First-principles data

When the reaction HCOOH* + O* → HCOO* + OH* on Ru(0001) precovered with 11.8 O per nm² (lateral cell area: 1.02 nm²) is calculated with rev-vdW-DF2 (remark: this method missed its lab check on clean surfaces' barriers), the E<sub>a</sub> relative to separately adsorbed reactants is 0.65 eV, the reverse activation barrier from the separately adsorbed products is 0.76 eV and the change in apparent activation energy relative to the clean surface, both measured from the gas phase is 1.60 eV.

When the reaction hfac* + O* → CF3C(O)CC(CF3)O* + OH* on Ir(111) (hfac: hexafluoroacetylacetonate) is calculated with optB88-vdW//rev-vdW-DF2 (remark: the same calculation in rev-vdW-DF2 missed its lab check), the E<sub>a</sub> relative to separately adsorbed reactants is 1.16 eV.